DFT results

RbK2Bi intermetallic (Fm-3m), neutral rubidium vacancy, 32-site supercell
functional: r2SCAN meta-GGA
mean outward displacement of first-shell atoms from the defect site: -0.304 Å
maximum host-atom displacement: 0.304 Å

Fe4Ir (I4/m)
functional: PET-OMat-S (machine-learned potential)
cell volume per atom: 12.4 A^3/atom

GePbSi5Sn (Cm), neutral tin antisite on the silicon site (site 3 of 3), vs. pure elements, 32 atoms/cell
functional: PET-MAD-S 1.6 (machine-learned potential)
formation energy E_f: 0.07 eV

As2Au3Ba6Sb (Immm)
functional: optB88-vdW
E_form: -1.07 eV per atom

Ta4CN (C2/m), neutral Ta vacancy (next to 2 C and 1 N), 36-atom cell
functional: HLE17
electronic density of states near the Fermi level (within about 0.4 eV): 0.395 states/eV per atom

Ba5Ga intermetallic (P4/mmm), (110) surface, 5.8 Å thin film
functional: GGA-PBEsol
E_vac − E_F: 2.40 eV

Mg3Ga intermetallic, thin (111)-oriented layer, approximately 12 Å thick, with Sn on the outermost Ga sites
functional: r2SCAN meta-GGA
electronic density of states near the Fermi level (within about 0.2 eV): 0.406 states/eV per atom

SnSb3 (Pmm2), neutral Sb vacancy (next to 6 Sb), 32-atom cell, Sn-rich
functional: PET-OMAD-S (machine-learned potential)
formation energy E_f: 1.26 eV

aluminum oxide Al2O3 (Pm), neutral oxygen vacancy (site 1 of 9), 30-site supercell
functional: HSE06 hybrid DFT
theoretical largest E_g near the Fermi energy: 4.115 eV
theoretical energy separation between the highest filled and lowest empty states: 4.115 eV
experiment: undoped Al2O3 (phase not stated): band gap 8.86 eV (perpendicular)

211 MAX phase AlCHf2 (10-10) surface, 8.4 Å thin film
functional: r2SCAN+D3(BJ)
theoretical E_gap: 0.00 eV

Ge2O6Zr, thin (10-11)-oriented layer, slab thickness of about 12 Å, surface indexed in the ordered cell
functional: r2SCAN meta-GGA
VBM depth below vacuum: 7.38 eV

vanadium molybdenum nitride VMo3N4 (P-6m2), neutral hydrogen at an interstitial site, 32-site supercell
functional: r2SCAN meta-GGA
electronic density of states near the Fermi level (within about 0.4 eV): 0.363 states/eV per atom